Relaxed structures from a DFT study of Be on C's site in SiC (P63mc); 4H polytype, on the quasi-cubic site of C

They can include metastable forms, forms that only their symmetry keeps from distorting, and reference structures, such as a clean host or a free molecule. Many lattices were held, and may come from another functional. Learned potentials proposed many of the starting structures, and made any amorphous part.

A supercell with the defect (1 Be, 79 C and 80 Si atoms, charge +3, net moment 1 μB), relaxed in HSE06:
160
Lattice="-6.1558 10.6622 0 7.6948 -2.6655 -10.0772 -12.3116 -5.3311 0" pbc="T T T"
Be 1.521 6.249 -8.886
C -6.137 -5.358 -8.188
C -3.064 -5.332 -8.186
C -7.705 -2.657 -8.195
C -4.614 -2.661 -8.188
C -1.532 -2.667 -8.188
C 1.55 -2.663 -8.191
C 4.632 -2.648 -8.206
C -6.169 0.012 -8.193
C -3.078 0.006 -8.188
C 0.003 -0.004 -8.189
C 3.087 -0.004 -8.189
C -9.305 0.061 -8.22
C 1.543 2.649 -8.192
C -7.699 2.691 -8.193
C -4.618 2.673 -8.191
C -1.525 2.676 -8.195
C -6.144 5.338 -8.186
C -3.06 5.338 -8.197
C 0.063 5.358 -8.229
Si 0.006 -3.55 -7.556
Si -7.68 -0.881 -7.551
Si -4.617 -0.884 -7.556
Si -1.54 -0.889 -7.56
Si 1.541 -0.89 -7.558
Si -3.081 1.78 -7.557
Si -0.003 1.76 -7.555
Si 3.082 1.762 -7.553
Si -4.612 4.444 -7.555
Si -1.555 4.434 -7.559
Si -3.089 7.105 -7.554
Si -4.581 -6.119 -7.456
Si -6.144 -3.539 -7.546
Si -3.073 -3.535 -7.55
Si 4.617 -0.876 -7.545
Si -9.144 1.83 -7.454
Si -6.144 1.781 -7.548
Si 1.543 4.359 -7.499
Si -7.675 4.467 -7.544
Si -0.118 7.094 -7.498
C -7.692 -6.215 -5.657
C -9.236 -3.556 -5.663
C -3.08 -3.552 -5.66
C -6.162 -3.55 -5.661
C -7.707 -0.879 -5.671
C -4.625 -0.886 -5.666
C -1.542 -0.889 -5.665
C 1.54 -0.89 -5.663
C -12.298 1.784 -5.664
C -6.156 1.783 -5.66
C -3.077 1.781 -5.667
C 0.001 1.773 -5.663
C -7.693 4.446 -5.655
C -4.609 4.445 -5.664
C -1.524 4.451 -5.679
C -6.153 7.108 -5.662
C -3.07 7.111 -5.665
C -10.77 -0.896 -5.645
C -9.231 1.782 -5.62
C -10.771 4.464 -5.612
Si -1.538 -2.664 -5.05
Si -3.083 0.002 -5.053
Si -0.003 -0.006 -5.051
Si -6.171 -5.312 -5.013
Si -7.701 -2.664 -5.037
Si -4.62 -2.661 -5.039
Si -12.307 -0.009 -5.025
Si -9.231 -0.01 -5.012
Si -6.156 0.006 -5.037
Si 3.074 0.002 -5.041
Si 1.539 2.646 -5.027
Si -13.86 2.681 -5.03
Si -10.767 2.685 -5.008
Si -7.67 2.683 -5.011
Si -4.61 2.67 -5.037
Si -1.536 2.664 -5.049
Si -9.216 5.348 -5.015
Si -6.146 5.334 -5.04
Si -3.073 5.332 -5.042
Si -4.615 7.998 -5.05
C -7.698 -2.663 -3.15
C -4.622 -2.667 -3.153
C -6.16 -0.001 -3.151
C -3.085 -0.001 -3.162
C -13.842 2.664 -3.152
C -1.536 2.67 -3.161
C -6.151 5.326 -3.151
C -3.068 5.327 -3.155
C -7.699 7.99 -3.15
C -4.607 7.991 -3.151
C -9.232 -5.33 -3.149
C -10.773 -2.668 -3.143
C -12.308 0.002 -3.15
C -9.235 -0.002 -3.139
C -0.002 -0.008 -3.145
C -10.774 2.666 -3.14
C -7.692 2.666 -3.136
C -4.614 2.665 -3.149
C -12.316 5.335 -3.136
C -9.233 5.33 -3.139
Si -1.554 0.895 -2.563
Si -6.154 8.865 -2.578
Si -10.768 -4.442 -2.541
Si -7.695 -4.435 -2.516
Si -12.31 -1.778 -2.522
Si -9.231 -1.778 -2.512
Si -6.159 -1.775 -2.523
Si -3.09 -1.775 -2.548
Si -13.847 0.887 -2.521
Si -10.77 0.889 -2.51
Si -7.692 0.887 -2.513
Si -4.622 0.889 -2.527
Si -15.376 3.559 -2.54
Si -12.308 3.559 -2.512
Si -9.23 3.553 -2.511
Si -6.149 3.55 -2.516
Si -3.075 3.55 -2.525
Si -10.773 6.222 -2.518
Si -7.691 6.205 -2.536
Si -4.609 6.204 -2.541
C -10.778 -4.451 -0.615
C -12.309 -1.78 -0.624
C -9.237 -1.785 -0.617
C -6.16 -1.779 -0.626
C -13.846 0.887 -0.625
C -10.77 0.886 -0.619
C -7.692 0.883 -0.621
C -4.617 0.884 -0.627
C -1.562 0.891 -0.647
C -9.232 3.545 -0.62
C -6.149 3.547 -0.62
C -3.067 3.543 -0.622
C -15.369 3.558 -0.638
C -12.306 3.554 -0.62
C -13.858 6.219 -0.619
C -10.774 6.217 -0.623
C -7.698 6.186 -0.636
C -4.606 6.19 -0.636
C -6.154 8.826 -0.632
C -9.25 8.886 -0.644
Si -0.029 0.002 -0.209
Si -7.777 7.933 -0.103
Si -4.534 7.941 -0.092
Si -13.841 -2.661 -0.007
Si -10.777 -2.658 0
Si -7.697 -2.666 0.001
Si -12.306 0 -0.002
Si -9.232 -0.003 0
Si -6.158 -0.004 -0.005
Si -3.091 -0.004 -0.024
Si -13.831 2.66 -0.007
Si -10.77 2.66 0.001
Si -7.693 2.657 -0.001
Si -4.612 2.658 -0.003
Si -15.386 5.329 -0.007
Si -12.315 5.329 -0.003
Si -9.247 5.311 -0.008
Si -6.152 5.312 -0.007
Si -3.06 5.313 -0.01
Si -10.792 7.989 -0.013
